Computed values

| Formula | Space group | System | Theory | Remark | Substitutional energy [eV] |
|---|---|---|---|---|---|
| 4H-ZnS | - | Se_S (site 2 of 2), 1/16 substitution | PBE | doubtful: it includes the strain energy of another functional's geometry | 0.27 |
| In4N3P | P-43m | Si substituting for P, 1 in 4 | r2SCAN | - | 2.70 |
| Cd2ZnS3 | P3m1 | Hg_Cd (site 1 of 2), 1/8 substitution | PBE | - | 1.04 |
| NiAl2 | P-3m1 | Sn_Al, 1/18 substitution | PBE | doubtful: it includes the strain energy of another functional's geometry | 1.00 |
| W2Si3C5 | R3m | B_Si (site 2 of 3), 1/12 substitution | PBEsol | - | 1.41 |
| Ge3Si | P-6m2 | Al_Si, 1/8 substitution | r2SCAN | - | 0.27 |
| B20 CoSi | - | Ga_Si, 1/16 substitution | PET-OMat-S+D3(BJ) (machine-learned potential) | - | 0.81 |
| TiIr2NbO8 | Cmmm | F_O (next to 2 Ir and 1 Ti), 1/16 substitution | PBE | - | -0.30 |
| Hf3NbC4 | R-3m | P_C (next to 6 Hf), 1/16 substitution | PET-MAD-S 1.6 (machine-learned potential) | - | 0.63 |
| VTiCN | R3m | Nb_Ti, 1/7 substitution | PBEsol | - | 1.18 |
| ZrCuSiAs | P4/nmm | P_As, 1/8 substitution | r2SCAN | - | -0.37 |
| Rb3TaO8 | I-42m | N_O (site 1 of 2), 1/16 substitution | LDA | - | 2.98 |
| rock-salt AgCl | Fm-3m | Pb_Ag, 1/16 substitution | PBEsol | doubtful | 0.04 |
| Mo4BCP2 | P-3m1 | S_P, 1/8 substitution | PET-MAD-S 1.6 (machine-learned potential) | - | 0.20 |
| TaWS3Se | P3m1 | Nb substituting for Ta, 1 in 4 | PBE | doubtful: it includes the strain energy of another functional's geometry | -0.03 |
| MgCo3O4 | P2/m | Fe substituting for Co (site 1 of 2), 1 in 12 | PBEsol | - | -0.64 |
| post-perovskite CaIrO3 | - | F_O (5-fold site), 1/18 substitution | SevenNet-l3i5 (machine-learned potential) | - | -0.88 |
| InGaS2 | R3m | Hg_In, 1/7 substitution | LDA | doubtful: it includes the strain energy of another functional's geometry | 1.34 |
| Mg3SSeTe | Imm2 | Cl_S, 1/5 substitution | MACE-MPA-0 (machine-learned potential) | - | 0.28 |
| YScAl4N6 | Cm | Ge_N (site 2 of 4), 1/18 substitution | RPBE | doubtful: it includes the strain energy of another functional's geometry | 6.00 |
| LiAgF2 | I-42d | Pb_Li, 1/8 substitution | PBEsol | doubtful: it includes the strain energy of another functional's geometry | 2.61 |
| NiAs-type AuSn | - | Zn_Sn, 1/16 substitution | BLYP | doubtful: it includes the strain energy of another functional's geometry | 0.07 |
| NaAgSc2Te2Se2 | P4/mmm | Mg_Ag, 1/4 substitution | PBE | - | -1.75 |
| GaAl3As2SbP | Pm | Cd_Ga, 1/4 substitution | PBEsol | - | 0.91 |